MgCd2Zn3Se6 [P3m1], in the unit cell of MgCd2Zn3S6
functional: DFT (r2SCAN)
mean nearest-neighbour distance: 2.404 angstrom
average Se-site bond length (4 nearest neighbors): 2.428 angstrom

rock-salt SrO [Fm-3m], -2.4% uniaxial strain along [111], other dimensions held
functional: DFT (r2SCAN)
mean nearest-neighbour distance: 2.559 angstrom
distance from oxygen to the closest atom in its first coordination shell: 2.559 angstrom
longest O–neighbour distance in the first coordination sphere: 2.559 angstrom

WSTe [R3m], (0001)-plane biaxial strain: +2%, cell clamped out of plane
functional: r2SCAN+D3(BJ)
mean nearest-neighbour distance: 2.536 angstrom
distance from tellurium to the closest atom in its first coordination shell: 2.714 angstrom
longest Te–neighbour distance in the first coordination sphere: 2.715 angstrom

InCuSb [F-43m], on the lattice of AgCuSb
functional: DFT (r2SCAN)
mean nearest-neighbour distance: 2.667 angstrom
average In-site bond length (4 nearest neighbors): 2.667 angstrom

Au2GeTe3 [Cmc21], on the lattice of Au2SiTe3
functional: r2SCAN+D3(BJ)
mean nearest-neighbour distance: 2.590 angstrom
average Ge-site bond length (4 nearest neighbors): 2.599 angstrom

ZnGa2Se4 [I-42m], in the unit cell of ZnIn2Se4
functional: DFT (r2SCAN)
mean nearest-neighbour distance: 2.504 angstrom
average Ga-site bond length (4 nearest neighbors): 2.502 angstrom

TiTeSe2S2 [P-1], (100)-plane biaxial strain: +3.6%, cell clamped out of plane
functional: r2SCAN+D3(BJ)
mean nearest-neighbour distance: 2.542 angstrom
distance from sulfur to the closest atom in its first coordination shell: 2.454 angstrom
longest S–neighbour distance in the first coordination sphere: 2.665 angstrom

Al3B2As5 [R3m], on the lattice of Al3B2P5
functional: DFT (r2SCAN)
mean nearest-neighbour distance: 2.154 angstrom
average first-shell bond length around the As site: 2.208 angstrom

Ta2Hf2MoP5 [P-6m2], in the unit cell of Ta2Nb2MoP5
functional: DFT (r2SCAN)
mean nearest-neighbour distance: 2.494 angstrom
average Hf-site bond length (6 nearest neighbors): 2.583 angstrom

CdGeAs2 [I-42d], in the unit cell of ZnGeAs2
functional: DFT (r2SCAN)
mean nearest-neighbour distance: 2.406 angstrom
average Cd-site bond length (4 nearest neighbors): 2.536 angstrom

AlSiTe3 [P-31m], in the unit cell of InSiTe3
functional: r2SCAN+rVV10
mean nearest-neighbour distance: 2.563 angstrom
average Al-site bond length (6 nearest neighbors): 2.888 angstrom

CaLi2InS4 [I-42m], on the lattice of CaAg2InS4
functional: DFT (r2SCAN)
mean nearest-neighbour distance: 2.548 angstrom
average Li-site bond length (4 nearest neighbors): 2.534 angstrom

Mn2B [I4/mcm], on the lattice of Co2B
functional: DFT (r2SCAN)
mean nearest-neighbour distance: 2.128 angstrom
average Mn-site bond length (15 nearest neighbors): 2.451 angstrom

HgSnAsSb [I2_12_12_1], in the unit cell of CdSnAsSb
functional: DFT (r2SCAN)
mean nearest-neighbour distance: 2.703 angstrom
average Hg-site bond length (4 nearest neighbors): 2.740 angstrom

WO3 [Pm-3m], (111)-plane biaxial strain: +3.6%, cell clamped out of plane
functional: hybrid DFT (HSE06)
mean nearest-neighbour distance: 1.937 angstrom
distance from tungsten to the closest atom in its first coordination shell: 1.937 angstrom
longest W–neighbour distance in the first coordination sphere: 1.937 angstrom

InAuO2 [P6_3/mmc]
functional: hybrid DFT (HSE06)
remark: doubtful: two programs disagree under PBEsol
mean nearest-neighbour distance: 2.077 angstrom
unit cell dimension c: 12.31 angstrom

Sr2Cu [Fm-3m], in the unit cell of Sr2Rh
functional: DFT (PBEsol)
mean nearest-neighbour distance: 3.116 angstrom
average Cu-site bond length (8 nearest neighbors): 3.116 angstrom

In3Ga5P2As6 [R3m], +1.2% shear strain between [1-100] and [0001]
functional: DFT (r2SCAN)
mean nearest-neighbour distance: 2.470 angstrom
distance from phosphorus to the closest atom in its first coordination shell: 2.368 angstrom
longest P–neighbour distance in the first coordination sphere: 2.555 angstrom

AuAs [Imma], in the unit cell of AuP
functional: DFT (PBEsol)
mean nearest-neighbour distance: 2.310 angstrom
average As-site bond length (4 nearest neighbors): 2.330 angstrom

Ta8CuRuRh2 [I4/mmm], in the unit cell of Zr8CuRuRh2
functional: DFT (r2SCAN)
mean nearest-neighbour distance: 2.890 angstrom
average Ta-site bond length (14 nearest neighbors): 3.127 angstrom

Zn4NiAu [P4/mmm], in the unit cell of Pt4NiAu
functional: DFT (PBEsol)
mean nearest-neighbour distance: 2.646 angstrom
average Zn-site bond length (12 nearest neighbors): 2.759 angstrom

AgPt2Ga [I4/mmm], in the unit cell of MgPt2Ga
functional: DFT (r2SCAN)
mean nearest-neighbour distance: 2.722 angstrom
average Ag-site bond length (12 nearest neighbors): 2.770 angstrom

InCuSe2 [R-3m], in the unit cell of YCuSe2
functional: hybrid DFT (HSE06)
mean nearest-neighbour distance: 2.448 angstrom
average In-site bond length (6 nearest neighbors): 2.840 angstrom

YRh2B2 [Fddd], in the unit cell of CaRh2B2
functional: DFT (r2SCAN)
mean nearest-neighbour distance: 2.227 angstrom
average Y-site bond length (18 nearest neighbors): 3.163 angstrom